{"compound": "W(110) (clean surface)", "system": "C atom (bonded to 3 H and C; one of 2 alike) of intact adsorbed AlMe2(OiPr), adsorption density 0.88 nm⁻²", "method": "r²SCAN+rVV10", "remark": "at best metastable, as a reacted form is lower", "interatomic distance between bonded C and H atoms [Å]": 1.09, "C–C bond length [Å]": 1.51, "Δz above the uppermost heavy atom of the adsorbate-free surface [Å]": 3.8}
{"compound": "amorphous Al2O3 with 7.2 OH per nm²", "system": "C atom (bonded to H, 2 C and Zr; one of 5 alike) of intact adsorbed ZrCp(NMe2)3, coverage 0.45 per nm²", "method": "r²SCAN+rVV10", "remark": "one small patch, and a learned potential made the glass; the surface is metastable, as it has a lower form; at best metastable, as a reacted form is lower; a bond of the surface opens", "interatomic distance between bonded C and H atoms [Å]": 1.08, "C–C bond length [Å]": 1.41, "interatomic distance between bonded C and Zr atoms [Å]": 2.52, "Δz above the uppermost heavy atom of the adsorbate-free surface [Å]": 3.0}
{"compound": "O-precovered Ru(0001) (0.25 ML, hcp sites, 2×2)", "system": "C atom (in a molecule with no bond to the surface; bonded to 3 H and Si; C-Si 1.86 Å; one of 2 alike) of intact adsorbed SiMe3(OEt), adsorption density 0.99 nm⁻²", "method": "r²SCAN+rVV10", "interatomic distance between bonded C and H atoms [Å]": 1.09, "Δz above the uppermost heavy atom of the adsorbate-free surface [Å]": 3.3}
{"compound": "F-terminated α-cristobalite SiO2(101) (4.9 F/nm²)", "system": "C atom (bonded to 3 H and Al; one of 2 alike) of intact adsorbed AlMe2(OiPr), adsorption density 0.61 nm⁻²", "method": "r²SCAN+rVV10", "interatomic distance between bonded C and H atoms [Å]": 1.09, "interatomic distance between bonded C and Al atoms [Å]": 1.95, "Δz above the uppermost heavy atom of the adsorbate-free surface [Å]": 1.0}